Calculated properties

- excess helium atom in a-Ta4N5, averaged over cells: r2SCAN on a learned potential's geometries (remark: a learned potential made the glass) mean jump length a along the easiest percolation path 2.5 Å